DFT results

Compound & System & Method & Remark & Core-level Ir 4f7/2 binding energy (from the Fermi level, calibrated to one measured line) [eV] & Core-level Ir 4f7/2 binding-energy shift (relative to the substrate's own line) [eV] \\
\hline
Ir(111) surface with a 1/4 ML (2×2) oxygen overlayer in fcc hollow sites & surface Ir atom (bonded to 9 Ir, and to Al of the adsorbate; 1.2 Å below the adsorbate-free surface's top heavy atom) beside reacted AlMe2(OiPr) (split into C4H10AlO (on Ir and O) and CH3 (on O)), coverage 0.98 per nm² & RPBE ΔSCF on r²SCAN+rVV10 geometries & its lab check passed, but had no case like this; other products may be lower & 60.12 & -0.69 \\